crystal  symmetry  functional  result
zirconium tin silicide (Zr2SnSi3)  Pmmn, no. 59  the Boltzmann equation for a metal (r²SCAN, scaled by Ziman's formula, with PBEsol's spin-orbit correction)  ρ_ph(77 K) from Ziman's formula (r2SCAN, with any SOC correction) 3.26 micro-ohm cm
Al4CON2  Pmn2_1, no. 31  r²SCAN, without spin-orbit coupling, over all directions  effective mass of electrons 0.31 m0